Computed values

Formula & Theory & Remark & Work of separation [J/m²] \\
\hline
(50-51) twin boundary in WC-type TaN & DFT (r2SCAN) & not checked against measurements; a lower structure may exist & 3.76 \\